Nb2Pt [#140] was studied in HISS+SOC, where its DOS within ~0.2 eV of EF equals 0.545 states/eV per atom.
Within OFR2, VWNbRu [F-43m] (on the lattice of VWMoRu) is found to have a DOS within ~0.2 eV of EF of 0.626 states/eV per atom.
ReRhCoSi [#216] (in the unit cell of MnRhCoSi) was studied in r2SCAN+rVV10, where its DOS within ~0.2 eV of EF equals 0.829 states/eV per atom, its Fermi velocity averaged over the Fermi surface equals 2.836 10⁵ m/s, its DOS spin polarization near EF equals -31.99 % and its maximum spin magnetic moment on a single atom equals 1.793 μ_B.
Within DFT (LDA), NiAuPb2 [#164] is found to have a DOS within ~0.2 eV of EF of 0.556 states/eV per atom and a Fermi velocity averaged over the Fermi surface of 6.833 10⁵ m/s.
Within DFT-HSE06, ScPt2In [Cmcm] is found to have a DOS within ~0.2 eV of EF of 0.406 states/eV per atom.
Within DFT-r2SCAN, Ag3BiTe4 [#12] is found to have a DOS within ~0.2 eV of EF of 0.368 states/eV per atom.
Ba2PdCu [#38] was studied in TM, where its DOS within ~0.2 eV of EF equals 0.704 states/eV per atom and its Fermi velocity averaged over the Fermi surface equals 3.910 10⁵ m/s.
Within DFT-PBEsol, PdNiIn3 [P3m1] is found to have a DOS within ~0.2 eV of EF of 0.313 states/eV per atom, a shear modulus (VRH average) of 50.01 GPa, a Young's modulus (Voigt–Reuss–Hill average) of 130.3 GPa, an elastic stiffness coefficient c11 of 167.6 GPa, an elastic stiffness coefficient c12 of 86.96 GPa and an elastic stiffness coefficient c13 of 66.78 GPa.
Within DFT-PBEsol, TiMo2RuN2 [#44] is found to have a DOS within ~0.2 eV of EF of 0.544 states/eV per atom, a shear modulus (VRH average) of 121.2 GPa, a Young's modulus (Voigt–Reuss–Hill average) of 317.8 GPa, an orientationally averaged unscreened plasma frequency of 3.150 eV, a (ρλ)_avg over directions of 15.60 10⁻¹⁶ Ω m² and a νH of 0.311.
Within optB88-vdW, Cu7Al [#225] (in the unit cell of Rh7Al) is found to have a DOS within ~0.2 eV of EF of 0.268 states/eV per atom.
Within PBEsol+SOC, Pt2B [P63/mmc] is found to have a DOS within ~0.2 eV of EF of 0.575 states/eV per atom.
Within r2SCAN+SOC, MgAuSb [#216] (in the unit cell of MgPtSb) is found to have a DOS within ~0.2 eV of EF of 0.112 states/eV per atom.
ordered CuTe0.5S0.5 [#36] (in the unit cell of Ag2TeS) was studied in DFT-r2SCAN (remark: doubtful: a control may not isolate what it is meant to, or may not be quite as described), where its DOS within ~0.2 eV of EF equals 0.106 states/eV per atom.
TaNbAsBi [#7] was studied in DFT-HSE06, where its DOS within ~0.2 eV of EF equals 0.149 states/eV per atom.
RhCu4Al5 [#123] was studied in DFT (LDA), where its DOS within ~0.2 eV of EF equals 0.293 states/eV per atom.
Pt6In2N [Fm-3m] was studied in AM05, where its DOS within ~0.2 eV of EF equals 0.652 states/eV per atom.
BiSbAs2 [#160] (+1% axial strain along [1-100] at fixed cross-section) was studied in HSEsol, where its DOS within ~0.2 eV of EF equals 0.094 states/eV per atom.
Ti2Te [#194] was studied in optB86b-vdW, where its DOS within ~0.2 eV of EF equals 0.709 states/eV per atom.
Within PBEsol+SOC, TaCr7 [#139] is found to have a DOS within ~0.2 eV of EF of 0.650 states/eV per atom.
MgLaNi2P2 [#164] was studied in DFT-r2SCAN, where its DOS within ~0.2 eV of EF equals 0.478 states/eV per atom, its orientationally averaged unscreened plasma frequency equals 3.905 eV, its in-plane Drude plasma frequency equals 3.846 eV, its Drude plasma energy ħω_p along the c axis equals 4.023 eV, its (ρλ)_avg over directions equals 15.23 10⁻¹⁶ Ω m² and its in-plane ρ0 × λ (⊥ c) equals 15.09 10⁻¹⁶ Ω m².
Ir3Ge [#140] was studied in DFT-r2SCAN, where its DOS within ~0.2 eV of EF equals 0.556 states/eV per atom, its shear modulus (VRH average) equals 120.0 GPa, its Young's modulus (Voigt–Reuss–Hill average) equals 318.4 GPa, its elastic stiffness coefficient c11 equals 469.1 GPa, its elastic stiffness coefficient c12 equals 211.6 GPa and its elastic stiffness coefficient c13 equals 223.1 GPa.
SrTi2Ir3 [P4/mmm] (on the lattice of LaTi2Ir3) was studied in HISS, where its DOS within ~0.2 eV of EF equals 0.466 states/eV per atom.
Within r2SCAN+SOC, NbTa2Mo3 [#38] is found to have a DOS within ~0.2 eV of EF of 0.646 states/eV per atom.
Ga4BP4Sb [R3m] was studied in rev-vdW-DF2, where its DOS within ~0.2 eV of EF equals 0.107 states/eV per atom.
In2BiSe [#166] (in the unit cell of In2BiTe) was studied in DFT-HSE06, where its DOS within ~0.2 eV of EF equals 0.368 states/eV per atom and its Fermi velocity averaged over the Fermi surface equals 9.593 10⁵ m/s.
Within MS2, ordered RuGe0.5Si0.5 [#225] is found to have a DOS within ~0.2 eV of EF of 0.176 states/eV per atom and a Fermi velocity averaged over the Fermi surface of 9.235 10⁵ m/s.
Within DFT-r2SCAN, ordered LuTe0.5S0.5 [#160] (in the unit cell of Sc2TeS) is found to have a DOS within ~0.2 eV of EF of 0.119 states/eV per atom.
CaRhP [#109] was studied in optB88-vdW, where its DOS within ~0.2 eV of EF equals 0.467 states/eV per atom.
PtIn2 [Fm-3m] (-2.4% biaxial strain in the (111) plane) was studied in LAK, where its DOS within ~0.2 eV of EF equals 0.377 states/eV per atom, its Fermi velocity averaged over the Fermi surface equals 11.35 10⁵ m/s, its elastic strain energy equals 10.04 meV/atom and its average in-plane stress (σxx + σyy)/2 (tensile > 0) equals -2.840 GPa.
AuPd [#59] (in the unit cell of AuCu) was studied in DFT-HSE06 (remark: doubtful: it relaxed to a cell whose proportions differ from the given one's by over 8%), where its DOS within ~0.2 eV of EF equals 0.365 states/eV per atom and its Fermi velocity averaged over the Fermi surface equals 7.008 10⁵ m/s.
Within DFT-HSE06, SrLa2Hg3 [P4/mmm] is found to have a DOS within ~0.2 eV of EF of 0.772 states/eV per atom, a shear modulus (VRH average) of 21.23 GPa, a Young's modulus (Voigt–Reuss–Hill average) of 54.65 GPa, an elastic stiffness coefficient c11 of 65.55 GPa, an elastic stiffness coefficient c12 of 32.11 GPa and an elastic stiffness coefficient c13 of 29.95 GPa.
Within DFT (LDA), A15 Ta3Pt is found to have a DOS within ~0.2 eV of EF of 1.152 states/eV per atom.